Compound  Theory  Result
Sn_Si defect at film site 4 of Si/a-Ti0.50Si0.50 interface sample 3 (coordination environment: 7 Ti, 3 Si)  r2SCAN  volume increase due to the dopant 8.83 Å^3; energy change remaining after removal of the dopant 0.0028 eV; magnitude of the volume change remaining once the dopant is removed 0.15 Å^3
Ga for Si in the film (site 1, with 2 Ti and 4 Si as neighbours) at a contact of amorphous Ti0.50Si0.50 on Si, sample 6  HSE06 + SOC  ΔE_seg (bulk reference) -1.17 eV; change in electron barrier height (ΔΦB,n) 0.110 eV
As-for-Ge substitution on the amorphous side of the Ti0.33(Si,Ge)0.67/Si0.5Ge0.5 junction (sample 2, site 5, local environment: 5 Ti, 1 Ge, 1 Si)  r²SCAN (our DFT code, on VASP's structure)  ΔE_seg (bulk reference) -1.12 eV; change in electron barrier height (ΔΦB,n) -0.023 eV
oxygen adsorbed on -1.3%-strained Fe(110) with a subsurface Co layer  the mean of r²SCAN and BEEF-vdW  energy of adsorption of oxygen at 1/4 ML surface coverage -3.27 eV; surface–subsurface layer swap energy with adsorbed O 0.26 eV/atom
Al substituting for Ge in plane 1 at the interface of amorphous Ti0.50(Si,Ge)0.50 on Si0.5Ge0.5 (site 4, with 3 Ti, 2 Ge and 1 Si neighbors, sample 9)  HSE06 (VASP, unrelaxed, spin: True)  ΔE_seg (bulk reference) -0.64 eV; change in electron barrier height (ΔΦB,n) 0.252 eV
chemisorbed O on 1 ML Rh/Ir(111) after dosing 1000 L of O2 at 250 K  r²SCAN (VASP)  adsorption energy of the last O atoms added -1.69 eV; average O adsorption energy -1.89 eV
C-on-Ge defect in atomic layer 2 (site 5, next to 3 Ge and 1 Si atoms) of the Si0.5Ge0.5/amorphous Ti0.50(Si,Ge)0.50 junction, wide sample 9  r²SCAN (VASP, relaxed, k points: 3)  ΔE_seg (bulk reference) 0.32 eV; change in electron barrier height (ΔΦB,n) 0.011 eV; volume increase due to the dopant -15.2 Å^3
O2/Co(0001) system at 1/2 ML O precoverage  the mean of r²SCAN and BEEF-vdW  O2 dissociation barrier height 0.45 eV; adsorption energy of dissociatively adsorbed O2 -1.84 eV; work function before O2 adsorption 6.44 eV
H jump along Si(0)-Si(+1)-O (thick Si(001)/SiO2 interface, model H, entry #29, r(Si-Si) = 2.36 Å, θ(Si-O-Si) = 145°)  HSE06 (CP2K, on relaxed structures, arrangements: 3)  formation energy (reference: atom in c-Si) 0 eV
a (10-15) grain boundary in Ru with C in hole 1 and O for its tight atom  r²SCAN (our DFT code, on a learned potential's structure, mesh ang: 32)  GB segregation energy E_seg per defect -1.69 eV
S hopping along Si⁴⁺-O-Al(for Si⁴⁺) in amorphous SiO2, model A (across 3: Si-O-Si 123°) at -2.1% strain with charge -1  r²SCAN (CP2K, relaxed, cutoff ry: 1600, force limit: 0.015)  E_final − E_initial for the jump 0.120 eV
O2/Re(0001) system at 1/4 ML O precoverage  r²SCAN (VASP, free layers: 2, k points: 12, layers: 4)  O2 dissociation barrier height 0.00 eV; adsorption energy of dissociatively adsorbed O2 -6.82 eV